{"formula": "CCHCHCHCCHCHC* → CHCHCCHCHCHC* + C* on Pt(111)", "xc": "harmonic transition-state theory on rev-vdW-DF2", "remark": "this method missed its lab check on barriers", "log10 of the forward rate constant in s⁻¹ at 200 °C": -1.6, "log10 of the forward rate constant in s⁻¹ at 300 °C": 0.9, "log10 of the forward rate constant in s⁻¹ at 400 °C": 2.6, "log₁₀(k_−1/s⁻¹), reverse step, per site with θ = 1 for each reacting adsorbate, T = 300 °C": 0.1}
{"formula": "3C-gallium monophosphide", "case": "substitutional Pd impurity at the Ga site (PdGa), in its lowest form at each charge", "xc": "HSE", "remark": "not checked against measurements", "change in defect formation energy at -1.5% volumetric strain under hydrostatic deformation, charge state -2, Fermi level at the VBM [meV]": -4, "change in defect formation energy at +1.5% volumetric strain under hydrostatic deformation, charge state -2, Fermi level at the VBM [meV]": 1, "change in defect formation energy at -2% biaxial strain in the (001) plane, most favorable orientation, charge state -2, Fermi level at the VBM [meV]": -238, "change in defect formation energy at +2% biaxial strain in the (001) plane, most favorable orientation, charge state -2, Fermi level at the VBM [meV]": -422, "change in defect formation energy at -1% strain under uniaxial stress along [110] for charge state -2, most favorable orientation, Fermi level at the VBM [meV]": -165, "change in defect formation energy at +1% strain under uniaxial stress along [110] for charge state -2, most favorable orientation, Fermi level at the VBM [meV]": -104}
{"formula": "3C-carborundum", "case": "diffusion of interstitial Mo, path: the lowest for long-range travel, charge 0", "xc": "HSE", "remark": "not checked against measurements", "lowest principal component of the activation elastic dipole tensor, transition state minus the orientation average of the ground state (positive if the crystal expands) [eV]": -7.2, "intermediate principal component of the activation elastic dipole, saddle point minus orientation-averaged ground state (positive if it expands the crystal) [eV]": -1.1, "largest eigenvalue of ΔPij = Pij(saddle) − ⟨Pij(ground state)⟩ averaged over orientations (positive for lattice expansion) [eV]": 13.2}
{"formula": "cation-deficient wurtzite Zn0.67Mg0.33O with 2.08% of cation sites vacant to compensate Zr on 2.08% of cation sites", "case": "stress-free, one quasi-random Zn30Mg16ZrO48 cell, uniform polarization reversal through the layered hexagonal structure", "xc": "GGA-PBEsol", "remark": "not checked against measurements", "polarisation switching barrier [meV per formula unit]": 33.2, "energy of the switched state relative to the initial state, with the dopant sites unchanged [meV per formula unit]": 1.6, "½ΔP on switching, c-axis component [μC/cm²]": 72.2}
{"formula": "amorphous In-Zn oxide (In:Zn = 1:3)", "case": "11 O atoms (those within 4 Å of the defect) at an O vacancy holding one H (charge +1; as H on metal; the missing O was bonded to 1 In and 3 Zn; nearest metals Zn at 1.7 Å, Zn at 2.2 Å, In at 2.2 Å, Zn at 2.5 Å and Zn at 3.2 Å)", "xc": "r²SCAN", "remark": "not checked against measurements; a learned potential made the glass; without the cell's charged background, about 0.2 eV higher per unit of positive charge", "mean initial-state chemical shift in O 1s binding energy with respect to the same sites in the defect-free host [eV]": 0.17}
{"formula": "an O vacancy near the interface of amorphous Al2O3 on β-Ga2O3(-201)", "case": "1.1 Å into the amorphous Al2O3 from interface 1, at a site bonded to 3 Al, Fermi level at the VBM of β-Ga2O3, against O2 molecules", "xc": "HSE", "remark": "one site in one model; not checked against measurements", "defect formation energy in charge state +1 [eV]": 3.23, "defect formation energy in charge state 0 [eV]": 6.54}
{"formula": "NbN(100), starting from the clean surface, with 5.2 N per nm² each exchanged for 3 F", "case": "0.78 nm² cell", "xc": "rev-vdW-DF2//r²SCAN+rVV10", "remark": "a rebuilt layer, which a real surface needn't reach; the slab may be too thin", "WF [eV]": 6.05, "shift in work function (ΔΦ) caused by the surface modification [eV]": 2.50}
{"formula": "hydroxylated hexagonal La2O3(0001), with 10.0 OH per nm²", "case": "reaction O-H* + HfCp(NMe2)3 → O-Hf(C5H5)(NMe2)2* + HNMe2 (first ligand exchange), 1.20 nm² cell", "xc": "r²SCAN+rVV10", "remark": "not checked against measurements", "energy of reaction ΔEr (reactants and products both separated) [eV]": -1.68, "reaction energy ΔE at the best site sampled, with reactants and products at infinite separation [eV]": -2.00, "reaction energy from isolated reactants to adsorbed products (before desorption) [eV]": -1.95, "desorption energy of the gaseous byproduct [eV]": 0.28}
{"formula": "perovskite LaAlO3", "case": "(111) film at -2% biaxial strain, space group C2/m, pseudocubic axes a ≤ b ≤ c", "xc": "GGA-PBEsol", "remark": "the same calculation in r2SCAN+rVV10 missed its lab check; r2SCAN+rVV10 missed a lab check of how strain shifts anatase's soft mode", "Δε_soft/ε_ion along b": 0.16, "proportion of the ionic dielectric response along c arising from the soft phonon": 0.16}
{"formula": "bare monoclinic HfO2(-111)", "case": "Cl atom (in Cl3Ge; bonded to Ge, and to Hf of the surface; one of 2 alike) of reacted GeCl4 (split into Cl3Ge (on Hf and O) and Cl (on Hf)), coverage 0.76 per nm²", "xc": "r²SCAN+rVV10", "remark": "other products may be lower", "bond length d(Cl-Ge) [Å]": 2.18, "Cl–Hf bond length to the surface [Å]": 2.96, "height above the topmost non-hydrogen atom of the adsorbate-free surface [Å]": 2.0}
{"formula": "zinc-blende cadmium(II) sulfide", "case": "substitutional Rh impurity at the Cd site (RhCd), in the growth that favours it most, with chemical potentials relative to the elements of -0.25 eV for Rh and -0.72 eV for Cd", "xc": "r²SCAN with HSE06 band edges", "remark": "the defect may not keep this charge in a larger cell; an unsure finite-size correction; not checked against measurements", "formation energy (charge +3, Fermi level at VBM) [eV]": 0.91}
{"formula": "interstitial H near the interface of SiO2 on the polar faces of Al0.25Ga0.75N", "case": "4.8 Å into the Al0.25Ga0.75N from interface 2, the N face, (000-1), of Al0.25Ga0.75N against SiO2, bonded to 1 N at charge +1, bonded to 3 Al at charge -1", "xc": "TASK", "remark": "one site in one model; shallow levels aren't counted", "lowest-energy charge state with the Fermi level at the Al0.25Ga0.75N valence band edge [e]": 1, "thermodynamically stable charge state at EF = E_CBM in Al0.25Ga0.75N [e]": -1}
{"formula": "amorphous oxide with a metal composition of In:Ga:Zn = 2:1:1", "case": "In atom (neighbours O at 2.08, 2.10, 2.12 and 2.14 Å; nearest metal Ga at 2.99 Å; 1.84 Å from the defect) at an O vacancy with one H 3.4 Å away (charge 0; as H on metal; the missing O was bonded to 3 In and 1 Zn; the metals nearest to the vacant site are Ga at 1.7 Å, In at 1.8 Å, In at 2.3 Å, Zn at 2.9 Å and In at 3.6 Å)", "xc": "HSE06 on r²SCAN geometries", "remark": "a learned potential made the glass; this form is never the stable one in HSE06", "s-like net spin within the atom's PAW radius [electrons]": 0.021, "p contribution to the atom's net spin in its projector augmented-wave (PAW) sphere [electrons]": 0.020, "l = 2 spin population in the atom's PAW augmentation sphere [electrons]": 0.011}
{"formula": "amorphous oxide with a metal composition of In:Ga:Zn = 5:1:6", "case": "O atom (bonded to 2 In and 2 Zn; 2.91 Å from the defect) at an O vacancy holding one H (charge -1; as H on metal; the missing O was bonded to 1 In, 1 Ga and 2 Zn; nearest metals Ga at 1.5 Å, Zn at 1.9 Å, In at 2.0 Å, Zn at 2.7 Å and Zn at 2.8 Å)", "xc": "r²SCAN", "remark": "such values missed their lab check; a learned potential made the glass; it may ionize in a larger cell; metals trap two of the electrons, and in HSE06 such forms are almost never as stable as charge +1", "¹⁷O C_Q [MHz]": 1.33, "electric field gradient asymmetry parameter": 0.53}
{"formula": "initially bare Si(100), with buckled dimers (p(2×2)), then modified (added H: 10.2 per nm²)", "case": "recoil ejection of H from the surface, kick along the outward normal to the H atom, which has 1 H-Si bond to the surface and is outermost, 1.18 nm² cell at 0 K, one trajectory after a recoil of 3.694 eV", "xc": "r²SCAN molecular dynamics", "peak retarding force on the recoiling hydrogen atom [eV/Å]": 2.89, "outward z-displacement of H at max. force [Å]": 0.53, "polar emission angle as the H comes clear of the surface [deg]": 26, "in-plane Ek of the H recoil as it escapes the surface [eV]": 0.04, "slab kinetic energy as the H atom clears the surface [eV]": 0.03, "greatest atomic displacement in the substrate at the instant the recoiling H escapes [Å]": 0.08}
{"formula": "Ru(0001) with 1 ML of H in fcc sites", "case": "C atom (in a molecule with no bond to the surface; bonded to 3 H and In; one of 3 alike) of intact adsorbed InMe3, coverage 0.99 per nm²", "xc": "PBEsol ΔSCF on r²SCAN+rVV10 geometries", "remark": "not checked against measurements", "chemical shift ΔEb of the C 1s core level, vacuum-referenced by adding the adsorbate-free surface's work function, relative to C bound to 3 H and In in an isolated In(CH3)3 molecule [eV]": -1.69}
{"formula": "I/Ge(100)-(2×1) with I-Ge-Ge-I dimers", "case": "etch step (*Ge)2(*GeI)GeI + HI(g) → (*Ge)2GeI2 + *GeHI (HI breaking the Ge-Ge dimer bond), 1.28 nm² cell", "xc": "HSE06-D3(BJ)//r²SCAN+rVV10", "remark": "not checked against measurements", "adsorption energy of the pre-reaction complex (negative if exothermic) [eV]": -0.29, "reaction energy from separated reactants to product [eV]": 0.82}
{"formula": "amorphous oxide with a metal composition of In:Ga:Zn = 1:3:2", "case": "O atom (bonded to 2 Ga and 2 Zn; 2.67 Å from the defect) at interstitial H (charge -1; as H on metal; nearest metals In at 1.9 Å, Ga at 1.9 Å, Zn at 2.0 Å, Ga at 3.1 Å and Ga at 3.3 Å)", "xc": "LAK on r²SCAN geometries", "remark": "such values missed their lab check; a learned potential made the glass; usually not the lowest form at this charge", "¹⁷O C_Q [MHz]": -2.43}
{"formula": "near-interface N_O plus H in an a-SiO2/a-InGaZnO4 stack", "case": "1.3 Å into the amorphous InGaZnO4 from interface 1", "xc": "r²SCAN", "remark": "one site in one model; includes a wider rearrangement of the stack; the passivant doesn't stay bonded at the defect; its depth differs with its charge; not checked against measurements", "Eb(H) at constant q = +2 (vs. free H atom, Eb > 0 means bound) [eV]": 4.19}
{"formula": "Ca,W-codoped polar orthorhombic HfO2 (Pca2₁) with 3.12% Ca and 3.12% W on the cation sites", "case": "stress-free, one quasi-random Hf30CaWO64 cell, uniform polarization reversal through the tetragonal structure", "xc": "GGA-PBEsol", "remark": "not checked against measurements; probably an upper bound", "polarisation switching barrier [meV per formula unit]": 64.0}
{"formula": "SiMe3(NHSiMe3) adsorbed on Si0.5Ge0.5(100)-(2×1), with one Cl on each dimer atom", "case": "coverage 0.82 per nm², intact", "xc": "HSE06-D3//r²SCAN+rVV10", "remark": "not checked against measurements; one random arrangement of the alloy", "adsorption energy (negative if bound) [eV]": -0.57}
{"formula": "heavily doped GaSb (F-43m) with 3.12% substitution of Ga by Ge ([Ge] = 5.5×10²⁰ cm⁻³)", "case": "periodic array of neutral dopants, at the undoped r2SCAN+rVV10 lattice, no spin-orbit coupling", "xc": "LAK on r²SCAN geometries", "remark": "not checked against measurements", "shift with doping of the lowest-lying state of the split conduction band minimum (CBM) [eV]": -0.333, "spectral weight of the lowest sublevel of the split CBM [%]": 34, "doping-induced energy shift of the second level from the bottom of the split CB edge manifold [eV]": 0.019, "unfolded spectral weight of the second-lowest component of the split conduction band minimum [%]": 62}
{"formula": "anatase TiO2 with 3 B_Ti + 1 B_i per 12 f.u.", "case": "lowest arrangement found, stress-free, space group P1, the ideal anatase cell's axes a ≤ b", "xc": "PBEsol on r²SCAN+rVV10 geometries", "remark": "not checked against measurements", "a-axis Born effective charge averaged over the Ti atoms [e]": 5.76, "avg. Ti Born effective charge (BEC, bb component) [e]": 5.52, "mean Z*cc(Ti) [e]": 5.05, "a-axis Born effective charge averaged over the B atoms [e]": 3.30, "avg. B Born effective charge (BEC, bb component) [e]": 2.87, "mean Z*cc(B) [e]": 2.27}
{"formula": "HfSiO4 with an amorphous structure", "case": "reaction Hf-O + CH3OH → Hf-OCH3 + H-O of one molecule with one Hf-O bond, at one 1.87 Å bond picked for a low product, with the attacked Hf bonded to 6 O, and the leaving O to 2 Hf at an angle of 149° to the bond", "xc": "PBE0-D3(BJ) on r²SCAN+rVV10 geometries", "remark": "a learned potential made the glass; the attacked bond doesn't fully break", "calculated zone-center band gap of the transition-state supercell [eV]": 6.57, "calculated Eg(Γ) of the product cell [eV]": 6.66}